r²SCAN+rVV10 run on individual Mn atom on the (110) surface of Mo (remark: this method missed its lab check on metal adatoms) finished: adsorption energy from the free atom (negative if bound) = -3.312 eV
RPBE run on single adatom of W on Cu(100) with one quarter of its top-layer sites taken by In (remark: the same calculation in r2SCAN+rVV10 missed its lab check on metal adatoms; the adatom is metastable, as it's lower once it enters or rearranges the surface; functionals disagree on its spin; the added element's arrangement is assumed) finished: adsorption energy from the free atom (negative if bound) = -2.771 eV